When the gas-phase dissociative ionization e⁻ + ReOCl2 → ReCl2 + O⁺ + 2 e⁻ is calculated with CCSD(T)//ωB97X-D3(BJ) (remark: not checked against measurements; a large triples correction), the thermodynamic energy threshold E_thr at 0 K is 19.96 eV.
When the gas-phase dissociative ionization e⁻ + imidazole → C3H3N2 (SMILES C1=CN=C[N]1) + H⁺ + 2 e⁻ is calculated with r2SCAN-D4//ωB97X-D3(BJ), the thermodynamic energy threshold E_thr at 0 K is 17.57 eV.
When the gas-phase reaction Si(OH)(OtBu)3 + H2O → Si(OH)2(OtBu)2 + tBuOH is calculated with transition-state theory on ωB97M(2)//PBE0-D3(BJ) (remark: not checked against measurements; the barrier from the reactants' complex may be much higher), the log10 of the rate per molecule in s⁻¹ at a co-reactant partial pressure of 100 Pa and 200 °C is -11.2, the log10 of the rate per molecule in s⁻¹ at a co-reactant partial pressure of 100 Pa and 300 °C is -9.0 and the log10 of the rate per molecule in s⁻¹ at a co-reactant partial pressure of 100 Pa and 400 °C is -7.5.
We ran hybrid DFT (HSE06) on V_O near the interface of SiO2 on Si0.5Ge0.5(001), Si0.5Ge0.5 lattice-matched in plane to Si (2.7 Å into the amorphous SiO2 from interface 1, at a site bonded to 2 Si) (remark: one site in one model; one charge is only metastable; not converged with the cell's size; this method missed its lab check) and found that its (+2/0) charge transition level above the VBM of amorphous SiO2 is 2.17 eV and its depth of the (+2/0) defect level below the conduction band edge of amorphous SiO2 is 5.31 eV.
We ran optB88-vdW//rev-vdW-DF2 on the reaction Mo(OH)* → MoO* + H* on Mo(321) (remark: this method puts whole depositions too far uphill) and found that its reaction energy at infinite separation of the adsorbed species is -1.20 eV.
We ran transition-state theory on HSE06-D3(BJ)//r2SCAN+rVV10 on the reaction [C2H6N]* + MoO2Cl2 → Cl* + [C2H6N]MoO2Cl at a full inhibitor layer of (dimethylamino)trimethylsilane (bound by SiMe3(NMe2) → SiC3H9* + C2H6N*; 0.7 per nm²) on a-SiO2 in the dried state (surface concentration of free OH: 1.4/nm²) with Si sites that are strained and exposed (1.45 nm² cell, gas at 10 Pa) (remark: not checked against measurements; one patch of a glass that a learned potential made; the slab has a lower form; with estimated vibrations) and found that its log10 of the net rate per site in s⁻¹ at 250 °C, for this reaction in the absence of competing ones is -12.2, its log10 of the net rate per site in s⁻¹ at 400 °C, for this reaction in the absence of competing ones is -9.5 and its log10 of the net rate per site in s⁻¹ at 550 °C, for this reaction in the absence of competing ones is -7.8.
We ran optB88-vdW//rev-vdW-DF2 on the reaction Ru(dmbd)(CO)3(g) + 15 O3(g) → Ru(s) + 9 CO2(g) + 5 H2(g) + 15 O2(g) (dmbd: 2,3-dimethylbutadiene) (remark: this method missed its lab check, putting depositions too far uphill) and found that its ΔE_rxn (electronic) is -50.25 eV, its reaction free energy ΔG(T = 200 °C, pi = 1 bar for each gas) is -59.01 eV, its reaction free energy ΔG(T = 300 °C, pi = 1 bar for each gas) is -60.71 eV and its reaction free energy ΔG(T = 400 °C, pi = 1 bar for each gas) is -62.39 eV.
We ran transition-state theory on rev-vdW-DF2//r2SCAN+rVV10 on the reaction HfCp(NMe2)3 → Hf(C5H5)(NMe2)2* + NMe2* (HfCp(NMe2)3 = (cyclopentadienyl)tris(dimethylamido)hafnium) at a full inhibitor layer of pyridine (bound by pyridine → C5H4N* + ½ H2; 4.7 per nm²), less one molecule per cell, on clean tungsten (110) surface (1.48 nm² cell, gas at 10 Pa) (remark: not checked against measurements; a structure isn't fully relaxed; from a constrained structure, not a true saddle; the inhibitors move aside, over an unknown barrier; with estimated vibrations) and found that its log10 of the surface reaction rate constant relative to the adsorbed state, k in s⁻¹, T = 250 °C is -23.0.
We ran DD-PBE0 on a water interstitial (H2O or 2 OH) in a-InGaZnO4 (low density, 5.24 g cm⁻³) (at a site beside a void where it rests at charge 0 as two hydroxyls, with O bonded to Ga at 1.97 Å, Zn at 2.06 Å, In at 2.42 Å, and O bonded to Ga at 1.96 Å, Ga at 1.98 Å) (remark: a learned potential made the glass; not checked against measurements, and a related check on crystals missed; one site in one model) and found that its E_2OH − E_molecule is -0.34 eV.
We ran PBEsol (partly with r2SCAN force constants) + T-matrix and Boltzmann transport on nickel replacing carbon in 3C-CSi (neutral, 1e20 defects/cm³) (remark: the same calculation in r2SCAN missed its lab check; may not be converged in the phonon mesh; from a small supercell, whose images affect the defect strongly; the force constants are rough) and found that its phonon thermal conductivity at 200 K is 138 W/(m K), its phonon thermal conductivity at 400 K is 98.9 W/(m K) and its phonon thermal conductivity at 600 K is 77.9 W/(m K).
We ran r2SCAN+rVV10 on Br-covered Al(111) at a coverage of 10.9 Br atoms/nm², starting from the clean surface (0.83 nm² cell) (remark: a rebuilt layer, which a real surface needn't reach) and found that its ⟨q_Bader⟩ before modification, surface Al sites taking up 1 added Br is 0.01 e, its mean Bader charge of surface Al bonded to 1 added Br, after modification is 0.36 e, its average backbond length to Al before the modification for surface Al bound to 1 of the added Br (intact backbonds only) is 2.835 Å and its final mean length of surviving Al–Al back bonds at surface Al coordinated by 1 added Br is 2.836 Å.
We ran hybrid DFT (HSE06) on silver replacing hafnium in ordered Hf0.5Zr0.5O2 (Pc, no. 7) (an ordered alloy, in its lowest form at each charge) (remark: not checked against measurements) and found that its formation energy relative to the unstrained crystal at -1.5% hydrostatic volume strain, charge -3, Fermi energy at the valence band edge is 266 meV, its formation energy relative to the unstrained crystal at +1.5% hydrostatic volume strain, charge -3, Fermi energy at the valence band edge is -259 meV, its E_form(ε_biax = -2%) − E_form(ε_biax = 0), (001) plane, q = -3, EF = EV is 292 meV, its E_form(ε_biax = +2%) − E_form(ε_biax = 0), (001) plane, q = -3, EF = EV is -399 meV, its ΔEf (q = -3, EF = E_VBM) at -1% strain under uniaxial stress along [100] is 0 meV and its ΔEf (q = -3, EF = E_VBM) at +1% strain under uniaxial stress along [100] is -12 meV.
We ran PBEsol ΔSCF on r2SCAN+rVV10 geometries on a C atom (bonded to 3 H and N; one of 2 alike) of intact adsorbed HNMe2 on TiN(111) covered by 2/3 ML O + 1/3 ML OH, both on the N sites that continue the bulk lattice (coverage 1.08 per nm²) (remark: not checked against measurements; an idealized termination; at best metastable, as a reacted form is lower; the hole is probably overscreened in this small cell) and found that its core-level C 1s binding-energy shift (relative to C bonded to 3 H and N in gaseous HNMe2, after adding the adsorbate-free surface's work function) is -0.57 eV.
We ran HSE06 + Boltzmann transport with a constant relaxation time on Hg2In2Sr (I4/mmm, no. 139) (r2SCAN structure) (remark: the same calculation in r2SCAN missed its lab check on Hall coefficients for a constant mean free path; a component's sign depends on the scattering that is assumed) and found that its initial slope dρ_H/dB of the ordinary Hall resistivity for B ∥ a at 295 K (negative if electron-like) is 2.55 ×10⁻¹⁰ m³/C, its ordinary Hall coefficient R0 in the low-field limit (T = 295 K, H ∥ c, negative for electrons) is -0.709 ×10⁻¹⁰ m³/C and its 295 K ordinary Hall coeff. (low field, avg. over directions, − for electrons, + for holes) is 1.47 ×10⁻¹⁰ m³/C.
We ran r2SCAN+rVV10 on an individual Se atom on a suspended single-layer h-BN membrane with an isolated nitrogen monovacancy (the relaxed defect's two sides differ, and one is called the upper, where it lands from above) and found that its highest harmonic vibrational frequency of the guest (sheet fixed) is 209 cm^-1, its harmonic vib. freq. of the guest (2nd highest, frozen host) is 200 cm^-1 and its 3rd highest guest harmonic frequency in the rigid-membrane approximation is 199 cm^-1.
We ran scalar-relativistic r2SCAN on a pair of neutral Fe and Ta atoms in vacuum (lowest electronic state found, relative to the separate atoms) (remark: not checked against measurements) and found that its pair potential V(r) at r = 0.3 Å is 10391.9 eV, its pair potential V(r) at r = 0.35 Å is 6887.1 eV, its pair potential V(r) at r = 0.4 Å is 4650.9 eV, its pair potential V(r) at r = 0.45 Å is 3226.8 eV, its pair potential V(r) at r = 0.5 Å is 2302.3 eV and its pair potential V(r) at r = 0.6 Å is 1235.4 eV.